According to r²SCAN+rVV10, Ge(110) whose top Ge atoms each carry one H, after 17.7 O per nm² have adsorbed (1.36 nm² cell) (remark: a rebuilt layer, which a real surface needn't reach; from a provisional projection) has an avg. ICOHP (Ge–Ge back bonds, intact), before modification, surface Ge binding 4 added O of -5.32 eV and an average back-bond ICOHP to Ge after surface modification (unbroken bonds, surface Ge with 4 added O) of -5.49 eV.